r2SCAN+rVV10 with HSE06 band edges predicts that MgBr2 on Mo0.75W0.25Se2 has a band offset CBM(MgBr₂) − CBM(Mo₀.₇₅W₀.₂₅Se₂) of 1.59 eV.